When a-SbTeSe (atomic ratio Sb:Te:Se = 31:34:35) is calculated with r²SCAN+rVV10 (remark: a learned potential made the glass; this method failed its lab check; its conductivities tend to be low), the Allen-Feldman thermal conductivity (100 K) is 0.149 W/(m K), the Allen-Feldman thermal conductivity (150 K) is 0.156 W/(m K), the Allen-Feldman thermal conductivity (200 K) is 0.159 W/(m K), the Allen-Feldman thermal conductivity (250 K) is 0.160 W/(m K), the Allen-Feldman thermal conductivity (400 K) is 0.161 W/(m K) and the Allen-Feldman thermal conductivity (500 K) is 0.162 W/(m K).